[optB88-vdW//rev-vdW-DF2] AlH adsorbate on Ni₂Al₃(101̄1), Al-terminated (remark: the same calculation in rev-vdW-DF2 missed its lab check): energy of formation from Al(s) and H₂(g) = -0.41 eV
[r2SCAN] Ti substituting for Si at the Σ9 (221)[11̄0] symmetric tilt grain boundary of fluorite CoSi₂, 2.36 solute atoms per nm² (remark: the solute changed the boundary's structure): nearest-neighbour Ti–Co spacing (minimum) = 2.48 Å, nearest-neighbour Ti–Si spacing (minimum) = 2.55 Å, Q_Bader of solute Ti = 1.36 e, extra boundary-normal displacement of the grains compared with the clean boundary (positive = expansion) = -0.10 Å
[TASK] V_O–2H complex near the interface of a-HfO₂ on a-SiO₂, 2.0 Å into the amorphous HfO2 from interface 1 (remark: one site in one model; a metastable level in HSE06; the same calculation in HSE06 missed its lab check): E(+2/+1) − E_V, with E_V of amorphous HfO₂ = 4.41 eV, E(+1/0) − E_V, with E_V of amorphous HfO₂ = 2.01 eV
[r²SCAN+rVV10] Ge(110), with one H on each top Ge atom, etch step (*Ge)(*GeH)GeF2 + HF(g) → (*GeH)GeF3 + *GeH (HF breaking the Ge-Ge back bond; once the site has reacted with 1 HF), 1.36 nm² cell: Ge-F distance at the transition state (a bond that the reaction forms) = 2.05 Å, Ge-H distance at the transition state (a bond that the reaction forms) = 1.97 Å, fluorine–hydrogen separation in the transition state for the bond that breaks = 1.05 Å, TS bond distance of the Ge–Ge bond cleaved in the reaction = 3.29 Å, lower limit of the transition-state imaginary vibrational frequency = 229 cm^-1
[r²SCAN+rVV10 on rescaled rev-vdW-DF2 geometries] single rhodium atom substituted into the copper lattice 1.8 Å beneath the (100) face (remark: the same calculation in rev-vdW-DF2 missed its lab check on pure metals): energy to replace one copper atom with rhodium using the elemental solids as reservoirs = 0.04 eV, energy of the impurity at this site relative to the same kind of site 5.4 Å deep (negative means more stable here) = 0.06 eV
[rev-vdW-DF2] bare (010) facet of the β polymorph of Ga₂O₃, ordered monolayer of the sulfonic acid C8H18O3S (R-SO3H → RSO3* + H*, R = octyl, H* on a surface anion), 4.37 molecules per nm², 3 per cell (remark: not checked against measurements; the uncoated surface has a lower, rebuilt form): average reaction energy per adsorbate (uncoated surface and gas as reference, negative = favourable) = -3.26 eV, grafting energy per unit area from the vapour onto the ungrafted surface (negative = favourable) = -14.2 eV/nm²
[DD-PBE0 on HSE06 geometries] monoclinic ZrO2 (space group P21/c), Mg on Zr's site next to interstitial H, charge 0, spin 1/2, about C1 symmetry, nucleus: Zr with 7 O at 2.05 to 2.31 Å, 2.12 Å from the atom with the most spin (remark: this charge is never the stable one; the isotropic part is numerically unsure by about 3 MHz; the isotropic part lacks core polarization): isotropic component of the ⁹¹Zr hyperfine tensor = 10.0 MHz
[r²SCAN+rVV10] wurtzite-type Al₀.₆₇Sc₀.₃₃N(0001) capacitor with Ti-terminated TiN(111) electrodes at zero bias, 8 cation planes thick, ordered alloy with zigzag chains of the rarer cation, rock-salt TiN strained to fit the film, abrupt single-domain model, with Nb in place of the metal of the electrode's first plane at its top interface, polarized away from the top interface (remark: not checked against measurements; the electrode is strained by up to 5.6%): mid-film out-of-plane polarization as a fraction of the bulk value = 105 %
[HSE06 on r²SCAN geometries] amorphous InGaZnO4 of low density (4.75 g/cm³), In atom (neighbours O at 2.07, 2.11, 2.11, 2.18 and 2.27 Å; nearest metal Zn at 3.28 Å; 3.51 Å from the defect) at an O vacancy holding one H (charge 0; as H on metal; the missing O was bonded to 1 In and 3 Zn; nearest metals Zn at 1.8 Å, Zn at 1.9 Å, In at 2.1 Å, Zn at 2.3 Å and Zn at 3.4 Å) (remark: a learned potential made the glass; this form is never the stable one in HSE06): spin-up minus spin-down s-electron count in the atomic PAW sphere = 0.001 electrons, p component of the local spin magnetization in the PAW sphere = 0.000 electrons, spin-up minus spin-down d occupation in the atom's PAW sphere = 0.000 electrons
[r2SCAN] a-InZnO (In:Zn = 2:1), O atom (neighbours In at 2.16 Å (which has 3 O), In at 2.20 Å (5 O), In at 2.21 Å (6 O), In at 2.44 Å (5 O); 2.79 Å from the defect) at an O vacancy with one H 3.3 Å away (charge 0; as H on metal; the missing O was bonded to 1 In and 2 Zn; the metals nearest to the vacant site are In at 2.0 Å, In at 2.0 Å, In at 2.6 Å, In at 2.7 Å and In at 3.8 Å) (remark: not checked against measurements; a learned potential made the glass; it may ionize in a larger cell; this form is never the stable one in HSE06): isotropic ¹⁷O hyperfine constant a_iso = -41.4 MHz, ¹⁷O hyperfine coupling A_xx (smallest-magnitude principal value) = -31.3 MHz, principal value of A(¹⁷O) with the second-largest magnitude = -31.7 MHz, principal ¹⁷O hyperfine coupling constant of largest magnitude = -61.0 MHz
[RPBE ΔSCF on r²SCAN+rVV10 geometries] pristine platinum (111) substrate, Si atom (bonded to 2 N and 2 C) of intact adsorbed SiMe2(NMe2)2, coverage 0.94 per nm² (remark: not checked against measurements): core-level Si 2p3/2 binding-energy shift (relative to Si bonded to 2 N and 2 C in gaseous SiMe2(NMe2)2, after adding the adsorbate-free surface's work function) = 1.25 eV
[ωB97M-V/C-PCM//B3LYP-D4] aqueous-phase scission of the silicon–oxygen bond in Si(OSiH₃)(OH)₂-OSiH₃ (a molecular model for SiO₂) by the HF₂⁻ ion, 6 further explicit waters, etchant at 1 mol/L, associative path (remark: this method missed its lab check): reactant-complex free energy at 25 °C, referenced to the free reactants = 22.4 kJ mol⁻¹, G_rel of the 1st TS (forming Si–F bond, 25 °C, zero at separated reactants) = 51.7 kJ mol⁻¹, G(first intermediate, adduct) − G(separated reactants) at 25 °C = 34.5 kJ mol⁻¹, second-intermediate free energy referenced to the free reactants (adduct, 25 °C) = 36.8 kJ mol⁻¹, TS3 free energy vs. free reactants (Si-O bond rupture, 25 °C) = 36.3 kJ mol⁻¹, ΔG of the product complex vs. separated reactants (25 °C) = 19.9 kJ mol⁻¹
[ωB97X-D3(BJ)] gaseous GeH2FSiF3: magnitude of the dipole moment = 2.21 D
[HSE06 on r²SCAN geometries] a-GaZnO (Ga:Zn = 2:1), O atom (bonded to 3 Ga; 2.99 Å from the defect) at an O vacancy (charge 0; the missing O was bonded to 2 Ga and 1 Zn; nearest metals Zn at 1.3 Å, Ga at 1.6 Å, Ga at 2.8 Å, Ga at 3.2 Å and Ga at 3.5 Å) (remark: such values missed their lab check; a learned potential made the glass; includes a lasting rearrangement of the glass): electric quadrupole coupling constant C_Q of the O-17 nucleus = 5.40 MHz
[optB88-vdW on rev-vdW-DF2 geometries] bare rutile SnO₂(110), ordered monolayer of the carboxylic acid C7HF5O2 (R-COOH → RCOO* + H*, R = pentafluorophenyl, H* on a surface anion), 2.33 molecules per nm², 1 per cell (remark: this kind of calculation missed its lab check; sensitive to the slab's thickness; such changes were mostly too negative): work function shift ΔΦ on coating (vacuum-level step, excluding band bending) = -1.28 eV
[PBEsol] Al2La (space group Fd-3m), antisite disorder, long-range order parameter 0.76, where 1 is ordered and 0 random (remark: from only two cells; the lattice partly rebuilt itself on relaxing): shortest La–La distance = 2.96 Å, closest La···Al contact = 2.84 Å, shortest Al–Al distance = 2.55 Å
[r2SCAN] substitutional Co on Si sites at the (101) twin boundary in C54 TiSi₂, 2.49 solute atoms per nm², with a the shortest axis and c the longest (remark: the functionals differ on the solute's moment): m_Co, magnetic moment of the Co solute = 1.56 μB
[r2SCAN] Σ9 (221) symmetric tilt grain boundary about the [11̄0] axis in CsCl-type NiAl with Mn in place of Ni, 4.06 solute atoms per nm² (remark: a lower structure may exist): nearest-neighbour Mn–Al spacing (minimum) = 2.53 Å, nearest-neighbour Mn–Ni spacing (minimum) = 2.55 Å, Q_Bader of solute Mn = -0.42 e, extra boundary-normal displacement of the grains compared with the clean boundary (positive = expansion) = 0.10 Å, m_Mn, magnetic moment of the Mn solute = 3.23 μB
[r²SCAN+rVV10//rev-vdW-DF2] cleavage of HI* to H* + I* on Mo(110) with a preadsorbed Cl adlayer of areal density 8.9 nm⁻², 1.12 nm² cell (remark: the same calculation in rev-vdW-DF2 missed its lab check on clean surfaces' barriers; the layer rearranges into a higher form than its reference, and a lower one may exist; the barrier may be too low, as DFT didn't follow the whole path): activation barrier relative to the adsorbed reactant = 0.51 eV, reverse E_a relative to isolated adsorbed products = 1.52 eV, E_TS relative to the gas-phase reactant = 0.27 eV
[ωB97M-V/SMD//B3LYP-D4 with no outer waters] aqueous conversion of [Ru(C6H18N4)(H2O)2]³⁺ (octahedral, doublet, ligand bound by 4 amine N) to [Ru(C6H19N4)(OH)(H2O)2]³⁺ (octahedral, doublet, ligand bound by 3 amine N, protonated at amine N), balanced by liquid water; ligand, in any protonation state: triethylenetetramine (remark: not checked against measurements): standard free energy change ΔG° at 25 °C = 22.6 kJ mol⁻¹
[PBEsol] 4-atom Ru cluster on θ-TaN(0001) with a full layer of NH in the sites of the next N (remark: an idealized termination; the same calculation in r2SCAN+rVV10 missed its lab check; reactions weren't searched for, so a lower one may exist): relative energy of the surface-bond-cleaving geometry versus the lowest-lying intact geometry = -2.73 eV
[r²SCAN on HSE06 geometries] sinoite (Si₂N₂O), N-on-O antisite complexed with an O-on-N antisite, charge -1, spin 1/2, about C1 symmetry, nucleus: O with 2 Si at 1.61 to 1.63 Å, 1.61 Å from the atom with the most spin (remark: this charge is never the stable one): ¹⁷O nuclear quadrupole coupling e²Qq/h = -4.31 MHz, local spin population from Voronoi analysis = 0.089 electrons
[LAK on r²SCAN geometries] MgZnO2 (Pmc21) with Mo on 12.5% of the Mg sites (2.6×10²¹ cm⁻³), ordered alloy, periodic array of neutral dopants, at the undoped r2SCAN lattice, site symmetry 1, no spin-orbit coupling (remark: not checked against measurements; the host is distorted throughout the cell; another form is close in energy, and other methods may prefer it): theoretical average minority-spin in-gap impurity band energy relative to the VBM = 2.39 eV, theoretical onset of the impurity band in the gap (minority spin, VBM set to zero) = 1.96 eV, theoretical top of the minority-spin in-gap impurity band relative to the VBM = 2.55 eV, fractional occupancy of the in-gap impurity band in the minority-spin channel = 100 %, in-gap IB weight on Mo (minority spin, ↓) = 26 %, fraction of the minority-spin in-gap impurity band localized on the nearest neighbors of Mo = 16 %
[r²SCAN+rVV10//rev-vdW-DF2] reaction Ir(MeCp)(cod)* → Ir(MeCp)* + cod* on Ir(111) precovered with 5.6 CO per nm², 1.61 nm² cell, cod: 1,5-cyclooctadiene (remark: the same calculation in rev-vdW-DF2 missed its lab check on clean surfaces' barriers; a lower path, on which other bonds change too, may exist; DFT didn't follow the whole path): activation barrier relative to the adsorbed reactant = 1.99 eV, E_TS relative to the gas-phase reactant = 0.56 eV
[rev-vdW-DF2] OH-terminated α-cristobalite SiO₂(101) with 4.9 single Si-OH groups per nm², band of the symmetric C-H stretch of CH2 bonded to two C (2 modes per cell) at the reacting site after the step O-H* + SiMe3(NC4H8) → O-SiMe2(NC4H8)* + CH4, 1.6 nm² cell (remark: such values missed their lab check in r2SCAN+rVV10; the product may have lower forms): harmonic vibrational frequency (intensity-weighted average) = 2973 cm^-1
[r2SCAN] TaSi₂ (space group P6₂22, hexagonal), V_Ta–N complex, N next to 4 Si: nearest N–Si separation = 1.82 Å, off-centre distance of nitrogen from the closest ideal tantalum site (vacated) = 1.29 Å
[HISS] near-interfacial O_i defect in an a-HfO₂/a-InGa₃Zn₂O₈ stack, 1.0 Å into the amorphous InGa3Zn2O8 from interface 2, bonded to 1 Hf + 1 In + 2 O at charge +2, bonded to 2 Hf + 1 In at charge -2 (remark: one site in one model; shallow levels aren't counted; the defect moves or rebonds away from this site): stable charge state q at E_F = E_V (amorphous InGa₃Zn₂O₈) = 2 e, q at E_F = E_CBM of amorphous InGa₃Zn₂O₈ = -2 e
[rev-vdW-DF2] the reaction MoI3* → MoI2* + I* on Si-terminated hexagonal MoSi2(10-11) (remark: this method puts whole depositions too far uphill; the surface itself rearranges): reaction energy with each species adsorbed separately = -0.41 eV
[DD-PBE0 on HSE06 geometries] hexagonal GaN, Be substitutional on Ga complexed with a Fe substitutional on Ga, charge 0, spin 3, about C1 symmetry, nucleus: Fe with 4 N at 1.96 to 1.98 Å, part of the defect and with the most spin (remark: transition-metal guests' couplings missed their lab check; a state with opposed spins is lower; not HSE06's ground state; the orbital term is left out, and may be large): isotropic hyperfine constant a of iron-57 = -12.1 MHz, axial component T of the ⁵⁷Fe hyperfine tensor (A∥ = a_iso + 2T) = -0.05 MHz
[r²SCAN on r²SCAN+rVV10 geometries] hydroxylated hexagonal La₂O₃(0001) with a surface OH concentration of 10.0 × 10¹⁴ cm⁻², N atom (bonded to 2 H and C, and to La of the surface; donating 2 H bonds to O) of intact adsorbed aniline, coverage 0.83 per nm² (remark: one of several forms of this termination; the surface is metastable, as it has a lower form; a bond of the surface opens; a little less sure, as it converged slowly): Bader charge on N in the core-hole state, including the charge of the hole = -1.34 e, core-hole-induced increase in the adsorbate's Bader electron count (overestimates CT) = 0.16
[r²SCAN+rVV10] Ga DB backed by three N atoms near the interface of SiO₂ with the polar faces of GaN, 0.7 Å into the GaN from interface 1, the Ga face, (0001), of GaN against SiO2, total charge 0, reaction: among the atoms of Ga-H + H2O, a step that breaks Ga-H and O-H and forms Ga-O, Ga-H and H-H (remark: one path at one site in one model; not checked against measurements): ΔE_rxn = 0.92 eV
[r²SCAN ΔSCF on r²SCAN+rVV10 geometries] pristine aluminum (111) substrate, Cl atom (bonded to Mo) of intact adsorbed MoCl5, coverage 0.91 per nm² (remark: not checked against measurements; may be in another magnetic state; a charge-transfer final state, so the main line may lie higher): Cl 2p3/2 BE shift (after adding the work function of the surface without adsorbates, reference: Cl attached to H in HCl vapor) = -7.25 eV, Cl 2p3/2 BE shift due to final-state effects, referenced to Cl bound to H in HCl vapor (WF of the adsorbate-free surface added to the BE) = -5.56 eV